Computed values

AlNi₆Zr [P4/mmm] by MACE-MPA-0 (machine-learned potential) => bulk modulus B0 175 GPa
Al₃Cu₄Ru [P3m1] by DFT (PBEsol) => bulk modulus B0 142 GPa